First-principles data

compound & symmetry & theory & computed minimum direct band gap [eV] \\
\hline
Tl$_2$Pb(SeO$_4$)$_2$ & R$\bar{3}$m, #166 & DFT-HSE06 & 5.06 \\